Calculations on NbTaO4 [Cm] with DFT-PBE (remark: doubtful: it includes the strain energy of another functional's geometry) yield a heat of formation of -2.29 eV per atom.